| Crystal | Symmetry | Case | Functional | Remark | Result |
|---|---|---|---|---|---|
| β-Ga2O3 | C2/m | P on O's site, on the O site with 3 Ga neighbours at a mean 1.91 Å, net spin 0 μB at charge +3 and 1 μB at charge +2, in a metastable form at charge +3 | DD-r²SCAN + one-dimensional multiphonon theory with HSE06 coupling | it has rearranged away from the named sites; a lower electronic state was found; one charge is never the lowest (negative U); one vibration describes it poorly; from an extrapolated curve; near or past the s-wave limit, so it only shows fast capture; such values missed their lab check badly, and real capture can be far faster | electron capture cross section by direct multiphonon emission at 300 K for the defect in charge state +3 5.4e-13 cm² |
| hafnia (HfO2) | Pca21 | Sc incorporated on the Hf sublattice neighboring F incorporated on the O sublattice, charge +1, spin 1/2, on the O site with 3 Hf at a mean 2.10 Å, about C1 symmetry, nucleus: O with 2 Hf at 2.14 to 2.24 Å and 1 Sc at 2.27 Å, with the most spin | PBEsol on HSE06 geometries | a lower, rearranged state exists; the electron may be partly the host's own | ¹⁷O A_iso -21.4 MHz; ¹⁷O anisotropic hfi parameter (A∥ − a)/2 -78.0 MHz; quadrupolar coupling constant χ of oxygen-17 -7.74 MHz; net unpaired spin inside the atomic Voronoi polyhedron 0.525 electrons |
| amorphous Ga-Zn-O with Ga:Zn = 1:2 | - | O atom (bonded to 4 Zn; 2.66 Å from the defect) at interstitial H (charge -1; as H on metal; nearest metals Zn at 1.7 Å, Zn at 1.8 Å, Zn at 1.9 Å, Zn at 2.6 Å and Zn at 3.3 Å) | r²SCAN | such values missed their lab check; a learned potential made the glass; usually not the lowest form at this charge | C_Q (e²qQ/h) of ¹⁷O 2.57 MHz; quadrupole asymmetry parameter η 0.56 |
| amorphous InGaZnO4 (cooled at 3 K/ps) | - | O atom (bonded to 1 In, 1 Ga and 2 Zn; 3.03 Å from the defect) at an O vacancy with one H 2.2 Å away (charge -1; as H on metal; the missing O was bonded to 2 Ga and 1 Zn; the metals nearest to the vacant site are Ga at 1.6 Å, Ga at 1.6 Å, Zn at 2.1 Å, Ga at 3.2 Å and Zn at 3.4 Å) | LAK on r²SCAN geometries | such values missed their lab check; a learned potential made the glass; metals trap two of the electrons, and in HSE06 such forms are almost never as stable as charge +1 | C_Q (e²qQ/h) of ¹⁷O 2.24 MHz |